Formula	Symmetry	Functional	Remark	Phonon-limited electrical resistivity at 295 K [μΩ·cm]	Phonon-limited electrical resistivity at 373 K [μΩ·cm]
L12 NbRu$_3$	Pm$\bar{3}$m, cubic	RPBE + Boltzmann transport	the same calculation in r2SCAN missed its lab check	13.9	17.9
NaCl-type yttrium monosulfide	-	r²SCAN + Boltzmann transport	this method missed its lab check	23.6	30.2